Computed values

[r2SCAN] B3Al2P4As (space group R3m): mean density of states in a window of roughly ±0.2 eV centred on E_F = 0.069 states/eV per atom
[HSE06] ordered GaAs0.5Sb0.5 (space group I-42d): calculated E_gap = 0.92 eV; vs observed: GaAs0.5Sb0.5 (alloy, F-43m): band gap = 0.81 eV